Computed values

Crystal; System; Functional; Remark; Result
reaction RuO(cod)* → Ru(cod)* + O* on Ru(0001); cod: 1,5-cyclooctadiene; RPBE//rev-vdW-DF2; -; activation barrier from the adsorbed reactant 0.31 eV
CHNH/Ni(111) adsorption system; -; optB88-vdW//rev-vdW-DF2; the same calculation in rev-vdW-DF2 missed its lab check; formation energy (against CH4(g), NH3(g) and H2(g)) 1.23 eV
gas-phase reaction cyclo[CH(CH2CH3)CH2CH2CH2CH2CH2] → cyclo[CH(CH2CH3)CH2CH2CH2CHCH] + H2; -; CCSD(T)//PBE0-D3(BJ); not checked against measurements; reaction enthalpy at 298 K 120.3 kJ/mol
a-Al₂O₃ with a surface OH coverage of 7.2 per nm²; "reaction [C2H3O2]* + Ru(EtCp)2 → EtCp* + [C2H3O2]Ru(EtCp)* (Ru(EtCp)2 = bis(ethylcyclopentadienyl)ruthenium) at a full inhibitor layer of acetic acid (bound by AcOH + OH* → C2H3O2* + H2O; 5.4 per nm²), 1.11 nm² periodic slab, gas held at 10 Pa"; transition-state theory on r2SCAN+rVV10; "not checked against measurements; from a constrained structure, not a true saddle; one patch of a glass that a learned potential made; the reference layer relaxed to a lower form; the slab has a lower form; with estimated vibrations"; log10 of the reaction probability per collision (250 °C) -49.0
ligand-exchange pathway from MoO₂F₂ + Al(CH₃)₃ to MoO₂(CH₃)F + Al(CH₃)₂F in the gas phase; -; ωB97X-D3(BJ); -; "reaction entropy at 298 K and 1 bar 13.4 J/(mol K); zero-point contribution to the reaction enthalpy 1.7 kJ/mol"
gas-phase dissociative ionization e⁻ + MeCp → C6H6 (SMILES CC1=CC=C[C]1) + H⁺ + 2 e⁻; parent molecule: methylcyclopentadienyl radical; B2GP-PLYP-D3(BJ)//ωB97X-D3(BJ); not checked against measurements; thermochemical threshold energy at 0 K 18.39 eV
the reaction Al(N(CH3)2)2F* → Al(N(CH3)2)2* + F* on Al/Ir-terminated IrAl(110); -; r2SCAN+rVV10//rev-vdW-DF2; the same calculation in rev-vdW-DF2 missed its lab check; "activation barrier from the adsorbed reactant 1.16 eV; energy of the transition state relative to the gas-phase reactant -2.05 eV"
α-cristobalite SiO2(101) with 4.9 single silanols per nm²; "reaction O-SiH2I* + NH2 → O-SiHI* + NH3 (hydrogen abstraction by a radical; following O-H* + SiH2I2 → O-SiH2I* + HI; the grafted Si is bonded to one O of the surface), 1.63 nm² cell"; HSE06-D3(BJ)//r2SCAN+rVV10 with a ωB97M-V cluster correction; not checked against measurements; "reaction energy (from the separated reactants to the separated products) -0.87 eV; reaction energy (from the separated reactants to the adsorbed products, before desorption) -1.52 eV; desorption energy of the gaseous product 0.65 eV"